Calculated properties

When LiNdTi2O6 (Pmc2_1) is calculated with r2SCAN, the mean Bader charge (Li) is 0.91 e, the mean Bader charge (Nd) is 2.21 e, the mean Bader charge (Ti) is 2.32 e and the mean Bader charge (O) is -1.29 e.
When ZrPd3Ge2 (Pmc2_1) is calculated with r2SCAN, the mean Bader charge (Zr) is 1.67 e, the mean Bader charge (Pd) is -0.50 e and the mean Bader charge (Ge) is -0.09 e.
We ran r2SCAN on Rb (I41/amd) and found that its mean Bader charge (Rb) is 0.00 e.
We ran r2SCAN on Zr4Ru5Al (P4/mmm) and found that its mean Bader charge (Zr) is 1.56 e, its mean Bader charge (Ru) is -1.58 e and its mean Bader charge (Al) is 1.63 e.
We ran r2SCAN on Ba3In2(HPO3)6 (R-3) and found that its mean Bader charge (Ba) is 1.72 e, its mean Bader charge (In) is 2.12 e, its mean Bader charge (H) is -0.60 e, its mean Bader charge (P) is 3.67 e and its mean Bader charge (O) is -1.55 e.
We ran r2SCAN on Pb2As2O5 (P21/c) and found that its mean Bader charge (Pb) is 1.40 e, its mean Bader charge (As) is 1.72 e and its mean Bader charge (O) is -1.25 e.
We ran r²SCAN+U on Na6NiO4 (Cc) and found that its mean Bader charge (Na) is 0.83 e, its mean Bader charge (Ni) is 1.07 e and its mean Bader charge (O) is -1.52 e.
When Mn2HfGe4O12 (P4/nbm) is calculated with r²SCAN+U, the mean Bader charge (Mn) is 1.58 e, the mean Bader charge (Hf) is 2.81 e, the mean Bader charge (Ge) is 2.50 e and the mean Bader charge (O) is -1.33 e.
We ran r2SCAN on K2SnCl2F4 (I4/mmm) and found that its mean Bader charge (K) is 0.91 e, its mean Bader charge (Sn) is 2.63 e, its mean Bader charge (Cl) is -0.67 e and its mean Bader charge (F) is -0.77 e.
When CeIn2GaI6 (R3) is calculated with r²SCAN+U, the mean Bader charge (Ce) is 1.85 e, the mean Bader charge (In) is 0.67 e, the mean Bader charge (Ga) is 0.61 e and the mean Bader charge (I) is -0.63 e.
When Sr2NiBiN (P4/mmm) is calculated with r2SCAN, the mean Bader charge (Sr) is 1.39 e, the mean Bader charge (Ni) is 0.13 e, the mean Bader charge (Bi) is -1.45 e and the mean Bader charge (N) is -1.45 e.
When C15H11BrF3NO2S (P2_1) is calculated with r²SCAN+rVV10, the mean Bader charge (F) is -0.68 e.
When Ag3IrF6 (P2_1/c) is calculated with r2SCAN, the mean Bader charge (Ag) is 0.80 e, the mean Bader charge (Ir) is 1.70 e and the mean Bader charge (F) is -0.68 e.
When Co3GeSb5 (P2/m) is calculated with r2SCAN, the mean Bader charge (Co) is -0.15 e, the mean Bader charge (Ge) is 0.04 e and the mean Bader charge (Sb) is 0.08 e.
We ran r²SCAN+rVV10 on Cs4HF3 (Pm-3m) and found that its mean Bader charge (Cs) is 0.85 e, its mean Bader charge (H) is -0.74 e and its mean Bader charge (F) is -0.89 e.
We ran r2SCAN on CaNi2Sn (R-3m) and found that its mean Bader charge (Ca) is 1.40 e, its mean Bader charge (Ni) is -0.58 e and its mean Bader charge (Sn) is -0.24 e.
When LaCoRh2B (P4/mmm) is calculated with r2SCAN, the mean Bader charge (La) is 1.42 e, the mean Bader charge (Co) is 0.01 e, the mean Bader charge (Rh) is -0.56 e and the mean Bader charge (B) is -0.32 e.
When Bi2CoSbO8 (Cmmm) is calculated with r²SCAN+U, the mean Bader charge (Bi) is 2.45 e, the mean Bader charge (Co) is 1.49 e, the mean Bader charge (Sb) is 3.03 e and the mean Bader charge (O) is -1.18 e.
When CsNaGa2I8 (R-3) is calculated with r²SCAN+rVV10, the mean Bader charge (Cs) is 0.85 e, the mean Bader charge (Na) is 0.87 e, the mean Bader charge (Ga) is 1.05 e and the mean Bader charge (I) is -0.48 e.
We ran r²SCAN+rVV10 on C13H15Cl2NO2 (P-1) and found that its mean Bader charge (C) is 0.07 e, its mean Bader charge (H) is 0.26 e, its mean Bader charge (O) is -1.23 e, its mean Bader charge (N) is -1.37 e and its mean Bader charge (Cl) is -0.51 e.
We ran r²SCAN+rVV10 on Y2SnSe4 (Fd-3m) and found that its mean Bader charge (Y) is 1.97 e, its mean Bader charge (Sn) is 1.00 e and its mean Bader charge (Se) is -1.24 e.
When Pr2Te4O11 (C2/c) is calculated with r2SCAN, the mean Bader charge (Pr) is 2.33 e, the mean Bader charge (Te) is 2.34 e and the mean Bader charge (O) is -1.28 e.
When Hf2FeGa (P4/mmm) is calculated with r2SCAN, the mean Bader charge (Hf) is 1.17 e, the mean Bader charge (Fe) is -1.16 e and the mean Bader charge (Ga) is -1.19 e.
When KCeCl5 (C2/c) is calculated with r²SCAN+rVV10, the mean Bader charge (K) is 0.89 e, the mean Bader charge (Ce) is 2.20 e and the mean Bader charge (Cl) is -0.62 e.
When LaMgAuZn (F-43m) is calculated with r2SCAN, the mean Bader charge (La) is 1.38 e, the mean Bader charge (Mg) is 1.44 e, the mean Bader charge (Au) is -1.87 e and the mean Bader charge (Zn) is -0.95 e.
We ran r²SCAN+rVV10 on Ba2In2Sb2P (P-1) and found that its mean Bader charge (Ba) is 1.27 e, its mean Bader charge (In) is 0.25 e, its mean Bader charge (Sb) is -0.79 e and its mean Bader charge (P) is -1.46 e.
We ran r2SCAN on Nb3V3Sb2 (R32) and found that its mean Bader charge (Nb) is 0.28 e, its mean Bader charge (V) is 0.52 e and its mean Bader charge (Sb) is -1.21 e.
When Sr3P14 (P2_1/c) is calculated with r2SCAN, the mean Bader charge (Sr) is 1.54 e and the mean Bader charge (P) is -0.33 e.
We ran r2SCAN on Bi12SbO20 (I23) and found that its mean Bader charge (Bi) is 1.84 e, its mean Bader charge (Sb) is 2.71 e and its mean Bader charge (O) is -1.24 e.
We ran r²SCAN+U on Rb2CuNiCl6 (I4/mmm) and found that its mean Bader charge (Rb) is 0.88 e, its mean Bader charge (Cu) is 1.00 e, its mean Bader charge (Ni) is 1.18 e and its mean Bader charge (Cl) is -0.66 e.
When Cr2Pu3N6 (I4/mmm) is calculated with r2SCAN, the mean Bader charge (Cr) is 1.58 e, the mean Bader charge (Pu) is 1.96 e and the mean Bader charge (N) is -1.51 e.
When La2InAlO6 (P2_1/c) is calculated with r2SCAN, the mean Bader charge (La) is 2.14 e, the mean Bader charge (In) is 1.93 e, the mean Bader charge (Al) is 2.59 e and the mean Bader charge (O) is -1.47 e.